Simulation summary

Q: What does r²SCAN+rVV10 give for rhombohedral Sr2IrGa (space group R3m)?
A: The Vzz(Ir) is 15.0 ×10²¹ V/m², the asymmetry parameter η of the Ir EFG tensor is 0.00, the Ir quadrupolar coupling constant CQ (absolute value) is 297 MHz and the highest ν_NQR(Ir) is 148 MHz.

Q: What does DFT (r2SCAN) give for tetragonal WPt6Au (space group P4/mmm)?
A: The Vzz(W) is 0.56 ×10²¹ V/m², the Vzz(Au) is 7.78 ×10²¹ V/m², the asymmetry parameter η of the Au EFG tensor is 0.00, the Au quadrupolar coupling constant CQ (absolute value) is 103 MHz and the highest ν_NQR(Au) is 51.5 MHz.

Task: estimate the DFT (r2SCAN) result for monoclinic Sc5Pt2Ga5 (space group C2/m).
Answer: Vzz(Pt) 27.7 ×10²¹ V/m² and asymmetry parameter η of the Pt EFG tensor 0.36

Q: What does r²SCAN+rVV10 give for tetragonal CaAuBi2 (space group I4/mmm)?
A: The Vzz(Au) is -2.30 ×10²¹ V/m², the asymmetry parameter η of the Au EFG tensor is 0.00, the Au quadrupolar coupling constant CQ (absolute value) is 30.4 MHz and the highest ν_NQR(Au) is 15.2 MHz.

Task: estimate the r²SCAN+rVV10 result for monoclinic Au(H5O2)(NO3)4·H2O (space group C2/c).
Answer: Vzz(Au) 2.11 ×10²¹ V/m², asymmetry parameter η of the Au EFG tensor 0.89, Au quadrupolar coupling constant CQ (absolute value) 28.0 MHz and highest ν_NQR(Au) 15.7 MHz

Task: estimate the DFT (r2SCAN) result for tetragonal CuAg4Au4 (space group I4/mmm).
Answer: Vzz(Au) 1.67 ×10²¹ V/m², asymmetry parameter η of the Au EFG tensor 0.51, Au quadrupolar coupling constant CQ (absolute value) 22.0 MHz and highest ν_NQR(Au) 11.5 MHz

Q: What does DFT (r2SCAN) give for orthorhombic PtAu14Zn (space group Amm2)?
A: The Vzz(Pt) is 6.76 ×10²¹ V/m² and the asymmetry parameter η of the Pt EFG tensor is 0.08.

Q: What does r²SCAN+rVV10 give for triclinic KAgHg2Cl8 (space group P-1)?
A: The Vzz(Hg) is -53.7 ×10²¹ V/m², the asymmetry parameter η of the Hg EFG tensor is 0.04, the Hg quadrupolar coupling constant CQ (absolute value) is 502 MHz and the highest ν_NQR(Hg) is 251 MHz.

Q: What does DFT (r2SCAN) give for tetragonal HfPtAu (space group P4/nmm)?
A: The Vzz(Pt) is -18.8 ×10²¹ V/m², the asymmetry parameter η of the Pt EFG tensor is 0.00, the Vzz(Au) is -17.6 ×10²¹ V/m², the asymmetry parameter η of the Au EFG tensor is 0.00, the Au quadrupolar coupling constant CQ (absolute value) is 233 MHz and the highest ν_NQR(Au) is 116 MHz.

Task: estimate the DFT (r2SCAN) result for monoclinic Mg8Ir2Au (space group C2/m).
Answer: Vzz(Ir) -9.03 ×10²¹ V/m², asymmetry parameter η of the Ir EFG tensor 0.52, Ir quadrupolar coupling constant CQ (absolute value) 178 MHz, highest ν_NQR(Ir) 93.1 MHz, Vzz(Au) 15.9 ×10²¹ V/m² and asymmetry parameter η of the Au EFG tensor 0.99

Task: estimate the DFT (r2SCAN) result for orthorhombic LaYPdPt (space group Amm2).
Answer: Vzz(Pt) -22.7 ×10²¹ V/m² and asymmetry parameter η of the Pt EFG tensor 0.41

Q: What does DFT (r2SCAN) give for Ca4RhPt (space group C2/c)?
A: The Vzz(Pt) is 9.20 ×10²¹ V/m² and the asymmetry parameter η of the Pt EFG tensor is 0.60.

Q: What does DFT (r2SCAN) give for rhombohedral Pd2AuGe4 (space group R-3m)?
A: The Vzz(Au) is -16.7 ×10²¹ V/m² and the asymmetry parameter η of the Au EFG tensor is 0.00.

Q: What does DFT (r2SCAN) give for Ti5TaIr6 (space group Immm)?
A: The Vzz(Ta) is 8.04 ×10²¹ V/m², the asymmetry parameter η of the Ta EFG tensor is 0.26, the Ta quadrupolar coupling constant CQ (absolute value) is 617 MHz and the highest ν_NQR(Ta) is 131 MHz.

Task: estimate the DFT (r2SCAN) result for orthorhombic CaIrSb (space group Pnma).
Answer: Vzz(Ir) 18.7 ×10²¹ V/m² and asymmetry parameter η of the Ir EFG tensor 0.18

Q: What does DFT (r2SCAN) give for orthorhombic NiRu2Pt (space group Pmm2)?
A: The Vzz(Pt) is -5.27 ×10²¹ V/m² and the asymmetry parameter η of the Pt EFG tensor is 0.42.

Q: What does DFT (r2SCAN) give for orthorhombic Sr6PtAg5 (space group Cmmm)?
A: The Vzz(Pt) is 1.13 ×10²¹ V/m² and the asymmetry parameter η of the Pt EFG tensor is 0.25.

Q: What does DFT (r2SCAN) give for tetragonal PtIn5 (space group I4/mcm)?
A: The Vzz(Pt) is 2.97 ×10²¹ V/m² and the asymmetry parameter η of the Pt EFG tensor is 0.00.

Q: What does DFT (r2SCAN) give for ScRh6Ir (space group P4/mmm)?
A: The Vzz(Ir) is 7.75 ×10²¹ V/m² and the asymmetry parameter η of the Ir EFG tensor is 0.00.

Task: estimate the DFT (r2SCAN) result for monoclinic Sc6Ir2O (space group P21/c).
Answer: Vzz(Ir) -19.0 ×10²¹ V/m², asymmetry parameter η of the Ir EFG tensor 0.68, Ir quadrupolar coupling constant CQ (absolute value) 375 MHz and highest ν_NQR(Ir) 201 MHz

Q: What does DFT (r2SCAN) give for monoclinic NbNiAu (space group C2/m)?
A: The Vzz(Au) is 3.55 ×10²¹ V/m², the asymmetry parameter η of the Au EFG tensor is 0.63, the Au quadrupolar coupling constant CQ (absolute value) is 47.0 MHz and the highest ν_NQR(Au) is 25.0 MHz.

Task: estimate the DFT (r2SCAN) result for Co3Pt (space group Cmmm).
Answer: Vzz(Pt) 6.95 ×10²¹ V/m² and asymmetry parameter η of the Pt EFG tensor 0.83

Q: What does DFT (r2SCAN) give for orthorhombic TaFeNiIr (space group Pmmm)?
A: The Vzz(Ir) is 6.00 ×10²¹ V/m² and the asymmetry parameter η of the Ir EFG tensor is 0.56.

Q: What does DFT (r2SCAN) give for tetragonal CaRhPtGe2 (space group I-4m2)?
A: The Vzz(Pt) is 0.22 ×10²¹ V/m² and the asymmetry parameter η of the Pt EFG tensor is 0.00.

Task: estimate the DFT (r2SCAN) result for monoclinic Ni2Pd6Au (space group C2/m).
Answer: Vzz(Ni) 2.36 ×10²¹ V/m², asymmetry parameter η of the Ni EFG tensor 0.02, Ni quadrupolar coupling constant CQ (absolute value) 9.24 MHz, highest ν_NQR(Ni) 4.62 MHz, Vzz(Au) 2.65 ×10²¹ V/m² and asymmetry parameter η of the Au EFG tensor 0.58

Q: What does DFT (r2SCAN) give for tetragonal La6RhZn (space group I4/mmm)?
A: The Vzz(Rh) is -0.70 ×10²¹ V/m², the asymmetry parameter η of the Rh EFG tensor is 0.00, the Vzz(Zn) is -3.45 ×10²¹ V/m², the asymmetry parameter η of the Zn EFG tensor is 0.00, the Zn quadrupolar coupling constant CQ (absolute value) is 10.2 MHz and the highest ν_NQR(Zn) is 3.05 MHz.

Q: What does DFT (r2SCAN) give for Ca3Ir2Zn3 (space group Cmcm)?
A: The Vzz(Ir) is -10.1 ×10²¹ V/m², the asymmetry parameter η of the Ir EFG tensor is 0.83, the Ir quadrupolar coupling constant CQ (absolute value) is 200 MHz and the highest ν_NQR(Ir) is 111 MHz.

Task: estimate the DFT (r2SCAN) result for tetragonal La2RhIr3Si4 (space group P-4m2).
Answer: Vzz(Rh) 1.83 ×10²¹ V/m²

Q: What does r²SCAN+rVV10 give for tetragonal Ba2PtBi5 (space group I4mm)?
A: The Vzz(Pt) is 11.9 ×10²¹ V/m² and the asymmetry parameter η of the Pt EFG tensor is 0.00.

Q: What does DFT (r2SCAN) give for KHgIn3 (space group I4mm)?
A: The Vzz(Hg) is -16.6 ×10²¹ V/m² and the asymmetry parameter η of the Hg EFG tensor is 0.00.

Task: estimate the DFT (r2SCAN) result for YAu2ZnAl (space group I-4m2).
Answer: Vzz(Au) -18.5 ×10²¹ V/m², asymmetry parameter η of the Au EFG tensor 0.04, Au quadrupolar coupling constant CQ (absolute value) 245 MHz and highest ν_NQR(Au) 122 MHz

Q: What does DFT (r2SCAN) give for tetragonal PtCu4Zn5 (space group P4/mmm)?
A: The Vzz(Pt) is 8.03 ×10²¹ V/m² and the asymmetry parameter η of the Pt EFG tensor is 0.00.